First-principles data

compound & symmetry & functional & reflectance at 450 nm [%] & reflectance at 550 nm [%] & reflectance at 633 nm [%] & reflectance at 650 nm [%] \\
\hline
tetragonal CrV$_4$Ti & P4/mmm & r2SCAN & 53 & 52 & 53 & 54 \\
cubic BiInNb$_6$ & Pm-3 & r2SCAN & 56 & 54 & 58 & 59 \\
Rh3GeB & P4/mbm & r2SCAN & 53 & 53 & 54 & 55 \\
rhombohedral Au$_9$Ca$_2$Ba & R-3m & r2SCAN & 49 & 57 & 72 & 73 \\